First-principles data

the reaction Ru(C6H6)(chd)(g) + 3 CH3OH(g) → Ru(s) + 2 cyclo[CH2CH2CH2CH2CHCH](g) + 3 HCHO(g), chd: 1,3-cyclohexadiene by ωB97M(2) with measured sublimation enthalpies (remark: the same calculation in ωB97M-V missed its lab check) → Δ_rH(298 K) 0.49 eV
the reaction 3 MoO2I2(g) + 4 CO(g) → Mo(s) + 2 MoOI3(g) + 4 CO2(g) by CCSD(T) with measured sublimation enthalpies → Δ_rH(298 K) -2.53 eV
reaction Ir(EtCp)(chd)(g) + 35/2 H2(g) → Ir(s) + 13 CH4(g), chd: 1,3-cyclohexadiene by ωB97M(2) with measured sublimation enthalpies (remark: the same calculation in ωB97M-V missed its lab check) → Δ_rH(298 K) -11.86 eV
reaction Rh(C2H4)2(acac)(g) + 9/2 CH3OH(g) → Rh(s) + Hacac(g) + 9/2 HCHO(g) + 4 CH4(g), Hacac: acetylacetone (enol), acac: acetylacetonate by CCSD(T) with measured sublimation enthalpies → Δ_rH(298 K) -0.13 eV
reaction MoH2Cp2(g) + 2 SiH3N(CH3)2(g) → MoSi2(s) + 2 CH3NCH2(g) + 5 C2H2(g) + 5 H2(g) by CCSD(T) with measured sublimation enthalpies and rev-vdW-DF2's formation energy of the solid → Δ_rH(298 K) 9.80 eV
reaction 3 Rh(C2H4)2Cp(g) + 4 SiH3CH3(g) → Rh3Si4(s) + 3 CpH(g) + 8 C2H4(g) + 13/2 H2(g) by CCSD(T) with measured sublimation enthalpies and rev-vdW-DF2's formation energy of the solid → Δ_rH(298 K) -1.97 eV